First-principles data

With r2SCAN, we obtain for tetragonal Ca2LaAgF8 (#139) an isochoric specific heat capacity (298 K) of 0.560 J/g·K.

With r²SCAN+U, we obtain for monoclinic Cu2Mn3O8 (#12) an isochoric specific heat capacity (298 K) of 0.557 J/g·K.

With r²SCAN+rVV10, we obtain for orthorhombic InCl2 (#52) an isochoric specific heat capacity (298 K) of 0.383 J/g·K.

Calculations on orthorhombic Li3PS4 (#31) with r2SCAN yield an isochoric specific heat capacity (298 K) of 0.921 J/g·K.

With r²SCAN+U, we obtain for tetragonal LiMnVF6 (#102) an isochoric specific heat capacity (298 K) of 0.833 J/g·K.

With r²SCAN+rVV10, we obtain for C4H9CuNO3 (P21/c) an isochoric specific heat capacity (298 K) of 0.936 J/g·K.

With r²SCAN+rVV10, we obtain for BaAu2SnS4 (C2221) an isochoric specific heat capacity (298 K) of 0.237 J/g·K.

Calculations on monoclinic MnAlF5 (#15) with r²SCAN+U yield an isochoric specific heat capacity (298 K) of 0.790 J/g·K.

Calculations on orthorhombic K2Te3 (#62) with r²SCAN+rVV10 yield an isochoric specific heat capacity (298 K) of 0.266 J/g·K.

With r2SCAN, we obtain for trigonal BaInAlF6 (#156) an isochoric specific heat capacity (298 K) of 0.488 J/g·K.

With r2SCAN, we obtain for orthorhombic Mg3ZnO4 (#65) an isochoric specific heat capacity (298 K) of 0.754 J/g·K.

Calculations on tetragonal Zn2PdO4 (#91) with r2SCAN yield an isochoric specific heat capacity (298 K) of 0.445 J/g·K.

Calculations on SrV10O15 (Cmce) with r²SCAN+U yield an isochoric specific heat capacity (298 K) of 0.583 J/g·K.

With r²SCAN+rVV10, we obtain for trigonal SnB2O3F2 (#157) an isochoric specific heat capacity (298 K) of 0.531 J/g·K.

Calculations on monoclinic NaAl(PO4)F (#15) with r2SCAN yield an isochoric specific heat capacity (298 K) of 0.803 J/g·K.

Calculations on monoclinic Sr2VO4 (#14) with r²SCAN+U yield an isochoric specific heat capacity (298 K) of 0.491 J/g·K.

With r2SCAN, we obtain for Cu2SiS3 (Cmc21) an isochoric specific heat capacity (298 K) of 0.518 J/g·K.

With r2SCAN, we obtain for Zn3Sn2O7 (Cmc21) an isochoric specific heat capacity (298 K) of 0.428 J/g·K.

With r2SCAN, we obtain for orthorhombic Ba2AgF8 (#71) an isochoric specific heat capacity (298 K) of 0.458 J/g·K.

With r2SCAN, we obtain for tetragonal Cu2InGaS4 (#82) an isochoric specific heat capacity (298 K) of 0.412 J/g·K.

Calculations on orthorhombic Zn5Te4S (#44) with r²SCAN+rVV10 yield an isochoric specific heat capacity (298 K) of 0.273 J/g·K.

With r2SCAN, we obtain for rhombohedral CaSnO3 (#148) an isochoric specific heat capacity (298 K) of 0.469 J/g·K.

With r2SCAN, we obtain for NaGdGeO4 (Pnma) an isochoric specific heat capacity (298 K) of 0.431 J/g·K.

With r²SCAN+rVV10, we obtain for triclinic Au(AsF6)2 (#2) an isochoric specific heat capacity (298 K) of 0.507 J/g·K.

Calculations on trigonal Ba3Si6O9N4 (#143) with r2SCAN yield an isochoric specific heat capacity (298 K) of 0.456 J/g·K.

With r2SCAN, we obtain for MgSiO3 post-perovskite (#63) an isochoric specific heat capacity (298 K) of 0.795 J/g·K.

Calculations on trigonal Ba2HOBr (#156) with r²SCAN+rVV10 yield an isochoric specific heat capacity (298 K) of 0.276 J/g·K.

Calculations on tetragonal Hf2ZrPd4Sb4 (#121) with r2SCAN yield an isochoric specific heat capacity (298 K) of 0.193 J/g·K.

With r²SCAN+rVV10, we obtain for defect chalcopyrite CdGa2Te4 an isochoric specific heat capacity (298 K) of 0.221 J/g·K.

Calculations on Zn4Be3Si3O12S (P-43n) with r2SCAN yield an isochoric specific heat capacity (298 K) of 0.618 J/g·K.

Calculations on monoclinic Ca4Te2SeS (#10) with r²SCAN+rVV10 yield an isochoric specific heat capacity (298 K) of 0.361 J/g·K.

Calculations on orthorhombic BiSbSe3 (#62) with r²SCAN+rVV10 yield an isochoric specific heat capacity (298 K) of 0.214 J/g·K.